Calculated properties

## PuCoC2 in Amm2
PBEsol results
softest optical mode frequency at q = 0 (negative if unstable): 170.5 cm^-1

## Fe2Ni12InGa in I4/mmm
PET-OMat-S (machine-learned potential) results
softest optical mode frequency at q = 0 (negative if unstable): 102.9 cm^-1

## Pb3Cd2Te5 in R-3m
MACE-MPA-0 (machine-learned potential) results
softest optical mode frequency at q = 0 (negative if unstable): 22.53 cm^-1

## Co2B in Pnma
SevenNet-l3i5 (machine-learned potential) results
remark: doubtful: it relaxed to a cell whose proportions differ from the given one's by over 8%
softest optical mode frequency at q = 0 (negative if unstable): 90.35 cm^-1

## Ru2As3P in Pm
PET-OMAD-S (machine-learned potential) results
softest optical mode frequency at q = 0 (negative if unstable): 126.2 cm^-1

## MgZrAg in P4/nmm
EAM (force field) results
remark: doubtful: it relaxed to a cell whose proportions differ from the given one's by over 8%
softest optical mode frequency at q = 0 (negative if unstable): 81.23 cm^-1

## NbSiC2 in R3m
rev-vdW-DF2 results
softest optical mode frequency at q = 0 (negative if unstable): -65.04 cm^-1

## tetragonal BaCu2S2, uniaxial strain ε = -1.5% along [110]
vdW-DF-cx results
softest optical mode frequency at q = 0 (negative if unstable): 80.20 cm^-1

## Zr5Al2C3 in R-3m
PET-OMAD-S (machine-learned potential) results
softest optical mode frequency at q = 0 (negative if unstable): 56.54 cm^-1

## In2SSe2 in Cc
PBEsol results
softest optical mode frequency at q = 0 (negative if unstable): 35.01 cm^-1

## Sr2CaBi2 in Cmc21
r2SCAN results
remark: doubtful: it relaxed to a cell whose proportions differ from the given one's by over 8%
softest optical mode frequency at q = 0 (negative if unstable): 42.83 cm^-1

## ReRu2Sb in I4/mmm
LDA results
softest optical mode frequency at q = 0 (negative if unstable): 53.82 cm^-1

## TiMoAs in P-62m
MACE-MPA-0 (machine-learned potential) results
softest optical mode frequency at q = 0 (negative if unstable): 105.3 cm^-1

## Ag2CdGeTe3Se in Cm
PBEsol results
softest optical mode frequency at q = 0 (negative if unstable): 26.76 cm^-1

## A-type La2O3, ε_biax = -1% in the (11-20) plane
PBEsol results
softest optical mode frequency at q = 0 (negative if unstable): 105.7 cm^-1
mean high-frequency relative permittivity: 4.896
static refractive index n(0) averaged over directions: 2.213
experiment: unstrained La2O3 (P-3m1): electronic permittivity = 4 (from refractive index squared), refractive index = 2.03 (at 589 nm)

## Pb4SSe2Te in I-42m
PET-MAD-S 1.6 (machine-learned potential) results
softest optical mode frequency at q = 0 (negative if unstable): -45.57 cm^-1